We ran GGA-PBEsol on the neutral point defect Va_Sr (5-fold site) in orthorhombic SrRuO3 (monostrontium ruthenate) in C222_1 (40-site supercell, all Δμ = 0 relative to the elemental phases) and found that its formation energy is 5.57 eV.